Calculated properties

## Si_2O≡Si dangling bond near the Si(001)/Al2O3 interface, 0.6 Å into the Si from interface 2, the lower (001) face of Si against Al2O3, total charge 0, reaction: Si• + HF → Si-F + H
r²SCAN + transition-state theory with a kT/h prefactor results
remark: one path at one site in one model; the released atom ends up bonded, not free; an end point may not be fully relaxed; more than one step, with one saddle converged; not checked against measurements
log10 of the zero-point-corrected reverse rate per second (at 125 °C): -9.3
log10 of the zero-point-corrected reverse rate per second (at 400 °C): 0.0

## monoclinic HfO2 [P21/c], interstitial Co, charge -1
r2SCAN results
Bader charge of Hf (one atom 4.8 Å from the defect's centre): 2.64 e

## gaseous La(NHMe)3, name: tris(methylamido)lanthanum
CCSD(T)//ωB97X-D3(BJ) results
remark: not checked against measurements
vertical ionization energy: 7.52 eV
adiabatic ionization energy (the cation is rearranged): 6.98 eV
adiabatic electron affinity: 0.25 eV
anion vertical detachment energy: 0.37 eV

## germanium-I, Pd on a lattice site, spin-polarized, total moment 1 μB at charge state +1 and 0 μB at charge state 0
r²SCAN + one-dimensional multiphonon theory with HSE06 coupling results
remark: the spin is unsure; one charge would lose its carrier to a band; such values missed their lab check badly, and real capture can be far faster
direct multiphonon capture cross-section at 300 K (hole capture at charge 0): 3.5e-15 cm²

## bare NiAl(110), ordered monolayer of the carboxylic acid C12H24O3 (R-COOH → RCOO* + ½ H2, R = 11-hydroxyundecyl), 3.46 molecules per nm², 2 per cell
optB88-vdW on rev-vdW-DF2 geometries results
remark: not checked against measurements
reaction energy per molecule (from the uncoated surface and the gas, negative if favourable): -2.96 eV

## cubic zinc telluride, B substitutional on Zn, charge state +1, free-carrier scattering neglected
r²SCAN + T-matrix and Boltzmann transport results
remark: this method missed its lab check on dopants that give free carriers; the defect's scattering is probably a little low
lattice thermal conductivity at 300 K (1e17 defects/cm³): 18.1 W/(m K)
lattice thermal conductivity at 300 K (1e18 defects/cm³): 18.0 W/(m K)
lattice thermal conductivity at 300 K (1e19 defects/cm³): 17.5 W/(m K)
lattice thermal conductivity at 300 K (1e20 defects/cm³): 14.1 W/(m K)
lattice thermal conductivity at 300 K (1e21 defects/cm³): 7.05 W/(m K)

## a shorted capacitor of polar (Pca21) Hf0.5Zr0.5O2 (001) between Mo(110) electrodes, 8 cation planes thick, ordered alloy, bcc Mo strained to fit the film, abrupt single-domain model, polarization counted from cubic fluorite, with 1 O added for each outermost cation at its top interface, polarized away from the top interface
TASK on r²SCAN+rVV10 geometries results
remark: not checked against measurements
out-of-plane electric field in the film (negative if it opposes the polarization): -3.0 MV/cm

## the reaction CH3OH* → CH3O* + H* on Ru(0001) precovered with 1.3 dmbd per nm², 1.59 nm² cell, dmbd: 2,3-dimethylbutadiene
optB88-vdW//rev-vdW-DF2 results
remark: the same calculation in rev-vdW-DF2 missed its lab check on clean surfaces' barriers
activation barrier from the adsorbed reactant: 0.61 eV
reverse activation barrier from the separately adsorbed products: 1.11 eV